Calculated properties

Compound & Symmetry & System & Functional & Calculated energy band gap [eV] \\
\hline
GeAs4S7 & P-3m1, no. 164 & cell parameters taken from GeSb4S7 & r²SCANh & 0.56 \\